First-principles data

Ti2WSi2 (P4/mbm), (101) surface, 10.6 Å film / r²SCAN / surface formation energy 2.6 J m-2
tetragonal K4GaBr5 (I4) / SCAN+rVV10 / calculated maximum bandgap in the neighbourhood of the Fermi energy 3.851 eV / calculated occupied-unoccupied gap 3.851 eV
hexagonal KAg2 (P63/mmc), (10-10) face, film 14.9 angstroms in thickness / r²SCAN+D3(BJ)-ATM (remark: doubtful: it includes the strain energy of another functional's geometry) / surface formation energy 0.5 J m-2
tetragonal Rh2WO6 (P42/mnm), point defect Cr_W, 1 in every 4 substituted / LDA+U / density of states within about 0.4 eV of the Fermi energy 0.377 states/eV per atom / degree of spin polarisation around E_F 11.33 % / net magnetic moment of the simulation cell (spin only) 0.546 μB / maximum atom-resolved spin moment 2.492 μB
PbFCl-type NdSF / GGA-PBEsol / cell length a 3.891 Å / c-axis length 6.802 Å / crystallographic density D_x 6.297 g/cm^3 / mean nearest-neighbor separation 2.610 Å / min. internuclear distance 2.498 Å; vs measured: a = 3.9 Å (PbFCl type, X-ray powder diffraction), density 6.23 g/cm³ (tetragonal PbFCl type, X-ray density)
indium(III) antimonide-IV (Cmcm), point defect Si_In (site 1 of 2), 1 in every 12 substituted / PET-OMAD-S (machine-learned potential) / substitution energy 0.9 eV
Sb4Te3 (R-3m), P substituting for Sb (site 2 of 4), 1 in 32 / r²SCAN (remark: doubtful: it includes the strain energy of another functional's geometry) / substitution energy 0.9 eV
rhombohedral Sn3PtS8 (R-3m), point defect Sn_S× (next to 1 Pt and 2 Sn), 24-atom supercell, elemental reference states / r²SCAN+rVV10 (remark: doubtful: it includes the strain energy of another functional's geometry) / defect formation enthalpy ΔH_f 1.6 eV
orthorhombic TiIrGe (Pnma), (0 1 0) face, film 7.9 angstroms in thickness / MS-B86bl (remark: doubtful: it includes the strain energy of another functional's geometry) / surface formation energy 2.0 J m-2
NbSn2S4Se2 (C2/m), sheet, 1 layer / optB88-vdW (remark: doubtful: it includes the strain energy of another functional's geometry) / enthalpy of formation -0.5 eV atom⁻¹
rhombohedral NaScS2 (R-3m), point defect As_S, 1 in every 14 substituted / AM05 (remark: doubtful: the moment doesn't fit the electron count, so bands are partly filled on this k-mesh) / net magnetic moment of the simulation cell (spin only) 0.556 μB / maximum atom-resolved spin moment 0.144 μB
K3Sb2 (C2/c), Sr substituting for K (14-fold site), 1 in 18 / r²SCAN (remark: doubtful: the average over energy may be far from the value at the Fermi level itself, and can even change the other way) / density of states within about 0.4 eV of the Fermi energy 0.628 states/eV per atom
monoclinic Cd4SnGe3As8 (C2) / HSE / calculated electronic band gap 0.4 eV
wurtz-stannite AgCd2GaSe4 (Pmn21) / PET-OMAD-S+D3(BJ) (machine-learned potential) / bulk modulus B 59 GPa
trigonal Co5Ni2Ge4 (P3m1), point defect V_Ni× (14-fold site), supercell size: 33 atoms / GGA-PBEsol / density of states within about 0.4 eV of the Fermi energy 0.905 states/eV per atom / degree of spin polarisation around E_F -25.14 % / net magnetic moment of the simulation cell (spin only) 6.953 μB / maximum atom-resolved spin moment 1.171 μB
monoclinic CsNaCuP (P21/m), point defect Sn_P, 1 in every 8 substituted / LDA (remark: doubtful: the moment doesn't fit the electron count, so bands are partly filled on this k-mesh) / net magnetic moment of the simulation cell (spin only) 0.747 μB / maximum atom-resolved spin moment 0.341 μB
tetragonal NbW3 (P42/mmc) / r²SCAN+rVV10 / density of states within about 0.4 eV of the Fermi energy 0.613 states/eV per atom
orthorhombic In3AsSSe2 (Pmn21) / HISS / calculated electronic band gap 1.4 eV
Mg2Pd3AuZn10 (Cm) / PET-MAD-S 1.6 (machine-learned potential) / average volume per atom 15 Å³ per atom
tetragonal Fe3Co2 (P4/mmm), (1 1 0) face, film 4.0 angstroms in thickness / PBEsol+DMFT / calculated electronic band gap 0.0 eV
tetragonal TaNb2O6 (P42/mnm), (0 0 1) face, film 4.4 angstroms in thickness / r²SCAN+D3(BJ) / density of states within about 0.2 eV of the Fermi energy 0.576 states/eV per atom
SrMg6Zn4 (P-6m2), Pb substituting for Mg (12-fold site), 1 in 18 / PBEsol+D3(BJ) (remark: doubtful: it includes the strain energy of another functional's geometry) / substitution energy 0.0 eV
monoclinic CaY2Se4 (P2/m), point defect I_Se (5-fold site), 1 in every 16 substituted / r²SCAN / substitution energy 1.5 eV
CsKAs2F8 (C2) / SevenNet-l3i5 (machine-learned potential) / average volume per atom 20 Å³ per atom
Sc3IrO (R-3c), (10-10) surface, 5.3 Å film / HSE / workfunction 3.1 eV
monoclinic Pb6S4SeTe (Cm), point defect V_S× (site 2 of 4), supercell size: 36 atoms / HSE / calculated maximum bandgap in the neighbourhood of the Fermi energy 0.999 eV / calculated occupied-unoccupied gap 0.999 eV
Ba3Zn4Ge2 (C2/m), (110) surface, 8.2 Å film / r²SCAN / surface formation energy 0.8 J m-2
tetragonal Cd4HgTe5 (I-4m2) / r²SCAN+D3(BJ)-ATM / electron effective mass 0.07 m0
orthorhombic europium trifluoride (Pnma) / r²SCAN / maximum atom-resolved spin moment 5.964 μB
orthorhombic Zr3FeN (Cmcm), point defect Co_Fe, 1 in every 6 substituted / HSE / density of states within about 0.4 eV of the Fermi energy 0.416 states/eV per atom / degree of spin polarisation around E_F -8.67 % / net magnetic moment of the simulation cell (spin only) 9.107 μB
hexagonal LaCo2 (P6/mmm), (11-20) face, film 7.8 angstroms in thickness / HSE / calculated electronic band gap 0.0 eV
Ir3Si, film, in (101) orientation,, thickness ~11 Å, Rh replacing the outermost Ir atoms / r²SCAN / density of states within about 0.2 eV of the Fermi energy 0.707 states/eV per atom